Calculated properties

[r²SCAN] Ti2Ni2GeSb (I-42d): average Bader volume of Ti = 10.8 Å3, average Bader volume of Ni = 15.2 Å3, average Bader volume of Ge = 19.9 Å3, average Bader volume of Sb = 24.3 Å3
[r²SCAN+rVV10] Y6SnGe2Se3 (C2/m, No. 12): average Bader volume of Y = 16.3 Å3, average Bader volume of Sn = 39.0 Å3, average Bader volume of Ge = 34.8 Å3, average Bader volume of Se = 33.4 Å3
[r²SCAN] Pt2AgZn2 (P4/mbm, No. 127): average Bader volume of Pt = 19.2 Å3, average Bader volume of Ag = 17.3 Å3, average Bader volume of Zn = 11.0 Å3
[r²SCAN+rVV10] Ag2SbAsTe4 (P2/m, No. 10): average Bader volume of Ag = 20.5 Å3, average Bader volume of Sb = 24.6 Å3, average Bader volume of As = 21.6 Å3, average Bader volume of Te = 31.2 Å3
[r²SCAN] Nb2Ru3In (P4/mmm, No. 123): average Bader volume of Nb = 12.9 Å3, average Bader volume of Ru = 18.2 Å3, average Bader volume of In = 15.8 Å3
[r²SCAN+U] MnWO3 (R-3): average Bader volume of Mn = 10.1 Å3, average Bader volume of W = 11.2 Å3, average Bader volume of O = 12.5 Å3
[r²SCAN] Ta3H2 (C2/m, No. 12): average Bader volume of Ta = 16.6 Å3, average Bader volume of H = 4.5 Å3
[r²SCAN+rVV10] C32H34B2N4O4 (P-1, No. 2): average Bader volume of C = 10.0 Å3, average Bader volume of H = 6.4 Å3, average Bader volume of B = 2.0 Å3, average Bader volume of O = 19.4 Å3, average Bader volume of N = 14.7 Å3